formula; symmetry; functional; remark; volume [Å³ per atom]
In₂BiSbTe₆; Pm; rev-vdW-DF2; -; 33
CrInCs₂I₆; Fm3̄m; DFT (PBEsol); not the ground state; 41